Computed values

Within HISS, NaMoGa2F6 (Fm-3m) is found to have a wavenumber of the lowest-lying optical phonon at the Brillouin zone centre (negative if imaginary) of -93.17 cm^-1.